DFT-PBE gives TaNbN₂ in Imm2 a lowest optical phonon frequency at Γ (imaginary shown as negative) of 188.3 cm-1. revPBE gives HfNb₂O₆ in C222 (remark: without LO-TO splitting) a highest Γ-point phonon frequency of 865 cm-1. DFT-PBEsol gives Co₂PtNi in Pmmm a density of electronic states g(E) within roughly 0.2 eV on either side of the Fermi level of 1.101 states/eV per atom, an average electron speed at the Fermi level of 2.877 10⁵ m/s, a degree of spin polarisation around E_F of -70.17 % and a max. atomic spin moment m_s of 1.780 Bohr magnetons. HSE06@PBE gives YLuSi₂O₇ in C2 a calculated smallest valence-to-conduction band gap at the same k-point of 6.636 eV. DFT-PBE gives Ir₂CoNi₅Si₈ in Pm a lattice parameter along the a axis of 5.260 angstrom, a unit-cell parameter b of 3.338 angstrom, a length of lattice vector c of 11.69 angstrom, a density of 7.779 g/cm³, an avg. NN distance r_NN of 2.308 angstrom and a lattice parameter β (conventional cell) of 90.08 °. GLLB-SC gives Hf₃ZrS₈ in C2/m (uniaxial strain ε = +3% along [001]) an effective mass of electrons of 0.64 mₑ. DFT-PBEsol predicts that HfZr₃O₈ in P4̄2m (-3% isotropic strain within the (110) plane) has a lowest optical phonon frequency at Γ (imaginary shown as negative) of -104.0 cm-1, an average high-frequency dielectric constant of 5.545 and a direction-averaged n(0) of 2.355. DFT-PBE gives hexagonal LuSi₂ (+1.5% (0001) biaxial strain, out-of-plane dimension fixed) an avg. NN distance r_NN of 2.619 angstrom, a d_min(Lu–first shell) of 3.056 angstrom and a distance from lutetium to the furthest atom in its first coordination sphere of 3.056 angstrom.